- SrCaSi (space group F-43m): DFT (r2SCAN) CBM effective mass 0.53 m_0
- InAl2Sb3 (indium aluminum antimonide) (space group Cc, no. 9): HISS+SOC calculated E_gap 1.62 eV
- calcium metagermanate wollastonite, bismuth dopant on a germanium site (site 2 of 3), 1/6 substitution: r2SCAN0 (remark: doubtful) calculated largest spacing between adjacent energy levels near the Fermi level 3.429 eV
- CsBiNb2O7 (cesium bismuth niobium oxide) (space group Pmc21, no. 26), neutral niobium vacancy, relative to the pure elements, supercell of 44 atoms: hybrid DFT (HSE06) (remark: doubtful: the cell isn't fully relaxed) defect formation energy 12.85 eV